Computed values

[DFT-HSE06] a Si dangling bond (backed by three C) near the interface of SiO2 on 4H-SiC(1-100), 0.4 Å into the 4H-SiC from interface 2 (remark: one site in one model; a nearby site is lower; a lower state of another sort isn't counted; this method failed its lab check; includes rebonding): Franck–Condon level for 0 → +1 above the valence band top of 4H-SiC = 0.59 eV, energy gained by relaxing the defect in charge state +1 from the geometry of charge state 0 = 1.82 eV, ΔQ (+1/0) = 5.9 amu^½ Å